DFT results

formula	symmetry	system	theory	work function [eV]
RhCuZn2(211)	Fm-3m, cubic	-	DFT (r2SCAN)	4.49
Co3Ni4Pt(201)	P4/mmm, tetragonal	-	DFT (r2SCAN)	4.98
Fe7As17(11-1)	C2/m, monoclinic	-	DFT (r2SCAN)	4.77
TaFe2	Fd-3m	(311) surface	DFT (r2SCAN)	4.32
Hf2Ti2C3(201)	C2/m, monoclinic	-	DFT (r2SCAN)	3.43
MnFe6(11-22)	P-6m2, hexagonal	-	DFT (r2SCAN)	3.85
W3B(11-23)	R-3c, rhombohedral	-	DFT (r2SCAN)	4.86
D8m Mo5Si3(211)	-	-	DFT (r2SCAN)	4.56